Within r2SCAN, the (101) surface plane of Sr₂IrO₅ (space group Pnma) is found to have an E_surf of 0.70 J m-2.
Within r2SCAN+U, Cu3Mo2O9 (space group Pnma) is found to have a modulus of elasticity in shear of 29 GPa and an elastic modulus of 73 GPa.
Within r2SCAN, harmonic, rock-salt HfN (space group Fm-3m) is found to have a frequency of the lowest-lying optic mode at the Brillouin-zone centre (r²SCAN, imaginary taken as negative) of 492 1/cm, an ω_max(Γ) (r2SCAN, no LO-TO splitting) of 492 1/cm, a lowest r2SCAN vibrational frequency among modes that double the unit cell (negative for an imaginary mode) of 118 1/cm, a largest imaginary phonon frequency (r2SCAN, given as negative, 0 if none) of 0 1/cm, a max. phonon freq. (r2SCAN) of 535 1/cm and a r2SCAN phonon frequency averaged over all modes of 313 1/cm.
Within strained cells' levels (r2SCAN, without spin-orbit coupling), olivine-type Mg2SiS4 (space group Pnma) is found to have an electron deformation potential of 3.1 eV.
The (103) surface of PdCu5Al2 (space group P4/mmm) was studied in r2SCAN, where its vacuum work function equals 4.64 eV.
Within r2SCAN+rVV10, olivine-type Ca₂GeO₄ is found to have a lattice contribution to the thermal conductivity at 300 K, maximized over direction (Boltzmann equation, r2SCAN functional) of 8.76 W m⁻¹ K⁻¹ and an increase in lattice thermal conductivity on isotopic purification at 300 K (dispersion-corrected r2SCAN) of 2.04 %.
Sr₄Cd₃Si₅ (space group P6₃/mmc) was studied in r2SCAN, where its B0 equals 51 GPa.
Cu₂GaBS₄ (space group I-4) was studied in DD-RSH-CAM with spin-orbit coupling, where its calculated minimum direct energy gap less the fundamental gap with the dielectric-dependent range-separated hybrid DD-RSH-CAM equals 0.00 eV.
Within r2SCAN, CaSc₃Ni₈ (space group R3m) is found to have a modulus of elasticity in shear of 56 GPa and an elastic modulus of 147 GPa.
Within r2SCAN, Cu₂HgSiTe₃Se (space group Cm) is found to have a B0 of 56 GPa.
VCu (space group P4/nmm) was studied in r2SCAN, where its B0 equals 171 GPa.
Within r2SCAN, the (100) surface plane of ErNiAl₄ (space group Cmcm) (spin-restricted) is found to have an E_surf of 1.58 J m-2.